{"formula": "an extra Br atom in amorphous Ti42Si8N50", "case": "in one cell, at the most stable site, with nearby atoms Ti 2.50, Ti 2.60, Ti 2.71, Ti 2.84, Ti 3.12 Å away", "xc": "r²SCAN", "remark": "a most stable site has a host atom moved to another place, and a lower one may have been missed; a learned potential made the glass", "lowest of the three Br vibrational frequencies with host atoms fixed [cm-1]": 103, "frequency of the second-lowest of the three bromine vibrational modes with the host held fixed [cm-1]": 163, "Br vibrational frequency (frozen host, highest of three modes) [cm-1]": 228}